Calculated properties

Mg-doped monoclinic Hf0.5Zr0.5O2 (P21/c) with Mg on 3.12% of cation sites and charge-compensating vacancies on 1.56% of O sites, in-plane lattice fixed to the polar phase's (111) plane at 0% biaxial strain, most stable orientation of this phase, one Zr16Hf15MgO63 special quasirandom structure | r²SCAN (remark: not checked against measurements; the monoclinic phase is strongly distorted) | shortest pseudocubic lattice parameter 5.082 Å | intermediate pseudocubic lattice parameter 5.188 Å | max(a_pc, b_pc, c_pc) 5.408 Å
tetragonal P42/nmc HfO2 with Ce substituting 3.12% of the cations, stress-free, Hf31CeO64 SQS supercell, one configuration | PBEsol | shortest pseudocubic lattice parameter 5.056 Å | intermediate pseudocubic lattice parameter 5.056 Å | max(a_pc, b_pc, c_pc) 5.175 Å
antipolar orthorhombic (Pbca) ZrO2 with Ge on 6.25% of the cation sites, with the dopants filling adjacent cation planes in turn, normal to the polar phase's c axis, stress-free, Zr30Ge2O64 cell | r²SCAN (remark: not checked against measurements) | shortest pseudocubic lattice parameter 5.029 Å | intermediate pseudocubic lattice parameter 5.084 Å | max(a_pc, b_pc, c_pc) 5.246 Å
Pca2₁ Hf0.5Zr0.5O2, in-plane lattice fixed to the polar phase's (111) plane at -3% biaxial strain, most stable orientation of this phase, one Hf16Zr16O64 special quasirandom structure | LDA (remark: not checked against measurements) | shortest pseudocubic lattice parameter 4.953 Å | intermediate pseudocubic lattice parameter 4.963 Å | max(a_pc, b_pc, c_pc) 5.127 Å
Y-doped monoclinic ZrO2 (P21/c) with Y on 6.25% of cation sites and charge-compensating vacancies on 1.56% of O sites, in-plane lattice fixed to the polar phase's (111) plane at +1% biaxial strain, most stable orientation of this phase, one Zr30Y2O63 special quasirandom structure | r2SCAN+rVV10 (remark: not checked against measurements) | shortest pseudocubic lattice parameter 4.985 Å | intermediate pseudocubic lattice parameter 5.124 Å | max(a_pc, b_pc, c_pc) 5.323 Å
Ti-doped polar orthorhombic ZrO2 (Pca2₁) with Ti on 6.25% of cation sites, in-plane lattice fixed to the polar phase's (111) plane at +2% biaxial strain, most stable orientation of this phase, one Zr30Ti2O64 special quasirandom structure | r2SCAN+rVV10 (remark: not checked against measurements) | shortest pseudocubic lattice parameter 5.076 Å | intermediate pseudocubic lattice parameter 5.095 Å | max(a_pc, b_pc, c_pc) 5.328 Å
tetragonal (P42/nmc) phase of HfO2 doped with Y on 6.25% of cation sites, with 1.56% of the O sites vacant for charge compensation, in-plane lattice fixed to the polar phase's (111) plane at -3% biaxial strain, most stable orientation of this phase, one Hf30Y2O63 special quasirandom structure | PBEsol (remark: not checked against measurements; the tetragonal cell is distorted, and is tetragonal only on average) | shortest pseudocubic lattice parameter 5.116 Å | intermediate pseudocubic lattice parameter 5.133 Å | max(a_pc, b_pc, c_pc) 5.252 Å
antipolar orthorhombic (Pbca) ZrO2 with Si on 6.25% of the cation sites, clamped to the polar phase's (001) plane at +1% biaxial strain, in its own lowest orientation, one quasi-random Zr30Si2O64 cell | r2SCAN+rVV10 (remark: not checked against measurements) | shortest pseudocubic lattice parameter 4.961 Å | intermediate pseudocubic lattice parameter 5.099 Å | max(a_pc, b_pc, c_pc) 5.359 Å
Dy-doped monoclinic Hf0.5Zr0.5O2 (P21/c) with Dy on 18.8% of cation sites and charge-compensating vacancies on 4.69% of O sites, stress-free, Hf13Zr13Dy6O61 SQS supercell, one configuration | PBEsol (remark: not checked against measurements) | shortest pseudocubic lattice parameter 5.187 Å | intermediate pseudocubic lattice parameter 5.216 Å | max(a_pc, b_pc, c_pc) 5.326 Å
Be-doped monoclinic ZrO2 (P21/c) with Be on 9.38% of cation sites and charge-compensating vacancies on 4.69% of O sites, stress-free, Zr29Be3O61 SQS supercell, one configuration | r2SCAN+rVV10 (remark: not checked against measurements) | shortest pseudocubic lattice parameter 5.137 Å | intermediate pseudocubic lattice parameter 5.187 Å | max(a_pc, b_pc, c_pc) 5.313 Å
t-HfO2 (space group P42/nmc) with 12.5% W on the cation sublattice and 6.25% compensating cation vacancies per cation site, stress-free, Hf26W4O64 SQS supercell, one configuration | r2SCAN+rVV10 (remark: not checked against measurements; the tetragonal cell is distorted, and is tetragonal only on average) | shortest pseudocubic lattice parameter 5.050 Å | intermediate pseudocubic lattice parameter 5.097 Å | max(a_pc, b_pc, c_pc) 5.142 Å
monoclinic (P21/c) HfO2, clamped to the polar phase's (011) plane at +3% biaxial strain, in its own lowest orientation | LDA (remark: not checked against measurements) | shortest pseudocubic lattice parameter 4.850 Å | intermediate pseudocubic lattice parameter 4.990 Å | max(a_pc, b_pc, c_pc) 5.338 Å
tetragonal (P42/nmc) phase of HfO2 doped with Ba on 3.12% of cation sites, with 1.56% of the O sites vacant for charge compensation, in-plane lattice fixed to the polar phase's (111) plane at -3% biaxial strain, most stable orientation of this phase, one Hf31BaO63 special quasirandom structure | r2SCAN+rVV10 (remark: not checked against measurements; the tetragonal cell is distorted, and is tetragonal only on average) | shortest pseudocubic lattice parameter 5.057 Å | intermediate pseudocubic lattice parameter 5.090 Å | max(a_pc, b_pc, c_pc) 5.129 Å
tetragonal (P42/nmc) phase of Hf0.5Zr0.5O2 doped with Sb on 12.5% of cation sites, with 3.12% of the O sites vacant for charge compensation, stress-free, Hf14Zr14Sb4O62 SQS supercell, one configuration | HSE06 (remark: not checked against measurements; the tetragonal cell is distorted, and is tetragonal only on average) | shortest pseudocubic lattice parameter 5.084 Å | intermediate pseudocubic lattice parameter 5.122 Å | max(a_pc, b_pc, c_pc) 5.245 Å
orthorhombic antipolar Hf0.5Zr0.5O2 (space group No. 61, Pbca) containing lanthanum on 12.5% of its cation sites and charge-balancing oxygen vacancies on 3.12% of its O sites, stress-free, Hf14Zr14La4O62 SQS supercell, one configuration | r²SCAN (remark: not checked against measurements) | shortest pseudocubic lattice parameter 5.093 Å | intermediate pseudocubic lattice parameter 5.175 Å | max(a_pc, b_pc, c_pc) 5.305 Å
orthorhombic antipolar HfO2 (space group No. 61, Pbca) containing iron on 6.25% of its cation sites and charge-balancing oxygen vacancies on 1.56% of its O sites, stress-free, Hf30Fe2O63 SQS supercell, one configuration | LDA (remark: not checked against measurements) | shortest pseudocubic lattice parameter 4.942 Å | intermediate pseudocubic lattice parameter 5.004 Å | max(a_pc, b_pc, c_pc) 5.159 Å